Computed values

NiVCl6 [R3] by r2SCAN+U → elastic shear modulus 7 GPa, elastic modulus 19 GPa
RhIn2 [Fm-3m] by r2SCAN → volume 21.1 Å³ per atom
La3GaP4 [Pmc2_1] by r2SCAN+rVV10 → density ρ 5.19 g cm⁻³, decomposition energy (negative if stable) 59 meV per atom, crystal binding energy relative to isolated atoms 5.17 eV atom⁻¹, DOS(E_F) 0.03 per eV per atom
TiW2O6 [P4_2/mnm] by r2SCAN+U → volume 11.3 Å³ per atom
Ba3LaTiV3O12 [R-3m], double counting: following, bands: r2scan, kelvin: 600 by r2SCAN+DMFT at 600 K, paramagnetic → PM-state E_gap (DMFT) 0.0 eV, maximum single-axis long-lived local moment of the paramagnetic phase from DMFT 0.87 Bohr magnetons, largest instantaneous local magnetic moment along one axis from DMFT 1.69 Bohr magnetons
Ti3Ag2Ge3 [P1] by r2SCAN → volume 16.8 Å³ per atom
RhPd2 [Immm] by r2SCAN → volume 14.7 Å³ per atom
KFe4Sb12 [Im-3] by r2SCAN → elastic shear modulus 53 GPa, elastic modulus 125 GPa
BaW2O7 [P2_1/c] by r2SCAN+rVV10 → net magnetic moment μ 0.00 μ_B/atom
Ta2CoB2 [Immm] by r2SCAN → elastic shear modulus 203.9 GPa, elastic modulus 495 GPa
Sr2Cu3O5 [Cmmm] by r2SCAN+U → density ρ 5.61 g cm⁻³, decomposition energy (negative if stable) 10 meV per atom
Mn4CoGa3 [Im-3m] by r2SCAN → maximum on-site magnetic moment 3.60 Bohr magnetons, magnetization 1.70 T, absolute spin polarisation at the Fermi level 32 %
Mg2HfV [I4/mmm] by r2SCAN → maximum on-site magnetic moment 2.26 Bohr magnetons, magnetization 0.00 T, absolute spin polarisation at the Fermi level 0.00 %, energetic preference for ferromagnetism over the lowest-lying alternative ordering -214 meV per magnetic atom
Al2TiTe5 [P-1] by r2SCAN+rVV10 → volume 32.1 Å³ per atom
CoGaNbO6 [P321] by r2SCAN+U → maximum on-site magnetic moment 0.73 Bohr magnetons, magnetization 0.00 T, energetic preference for ferromagnetism over the lowest-lying alternative ordering -9 meV per magnetic atom
LiHf2O3(BO3) [Pc] by r2SCAN → heat of formation -3.22 eV atom⁻¹
Al7C [R-3] by r2SCAN → density ρ 2.81 g cm⁻³, decomposition energy (negative if stable) 129 meV per atom, crystal binding energy relative to isolated atoms 4.03 eV atom⁻¹, DOS(E_F) 0.29 per eV per atom
CuV8O20 [P-1] by PBEsol+DMFT at 600 K → spectral weight on magnetic ions normalised to the total at the poorer edge of the DMFT energy gap, assigned 0 if there is no gap or a broad band sets it 0.00 %
Cr3Al2Ge [P-3m1], double counting: fixed, bands: r2scan, kelvin: 600 by r2SCAN+DMFT at 600 K with a fixed double counting, paramagnetic → PM-state E_gap (DMFT) 0.0 eV, local magnetic moment at long times in dynamical mean-field theory 2.70 Bohr magnetons, equal-time local moment from DMFT 3.14 Bohr magnetons
hyperkagome Na4Ir3O8 by HSE06 → theoretical minimum vertical gap between the valence and conduction bands 1.20 eV
Sc3AsSe6 [P6_3/mcm] by r2SCAN+rVV10 → density ρ 4.61 g cm⁻³, decomposition energy (negative if stable) 117 meV per atom, crystal binding energy relative to isolated atoms 4.59 eV atom⁻¹
Sr2AgF7 [P21] by r2SCAN → heat of formation -3.02 eV atom⁻¹
BiCrGeO5 [Pbam] by r2SCAN+U → heat of formation -1.93 eV atom⁻¹
AlMo3O6 [C2/m] by r2SCAN → heat of formation -2.07 eV atom⁻¹